Simulation summary

At the HSE06 level, an O interstitial in ferroelectric orthorhombic HfO2 (charge -1, spin 1/2, about C1 symmetry, nucleus: Hf with 7 O at 2.05 to 2.21 Å, 2.07 Å from the atom with the most spin) (remark: this charge is never the stable one; the electron may be partly the host's own; the isotropic part lacks core polarization) shows a ¹⁷⁷Hf isotropic hyperfine parameter a_iso of -11.8 MHz and a dipolar ¹⁷⁷Hf hyperfine coupling constant T (A∥ = a_iso + 2T) of -0.46 MHz.